Computed values

[r2SCAN+rVV10] Ca5Ga2Sb6 (Pbam): magnetic moment = 0.00 Bohr magnetons per atom
[r2SCAN] cubic Cu22 Si7 (Fm-3m): magnetic moment = 0.00 Bohr magnetons per atom